When TiNiAl2 in P3m1, no. 156 is calculated with EAM (force field) (remark: without LO-TO splitting), the highest-frequency Γ mode without LO–TO splitting is 293 cm^-1.